First-principles data

- SrCaCd4Sb4 in P-3m1, -1% biaxial strain in the (0001) plane: WC calculated direct gap E_g,dir 0.208 eV
- Ca₂TiSiO₆ in P4/mmm, tetragonal: DFT-LDA calculated VBM–CBM gap 1.7 eV
- In₅AlN₆ in R3, rhombohedral, -3.6% biaxial strain in the (0001) plane: PET-OMAD-S (machine-learned potential) strain energy E_s 33.50 meV per atom, average in-plane normal stress (+ tensile, − compressive) -10.60 GPa
- Ag₂FCl in P4/mmm, tetragonal: GGA-PBEsol (remark: doubtful: the gap is so narrow that the bands may be crossed or inverted) calculated VBM–CBM gap 0.0 eV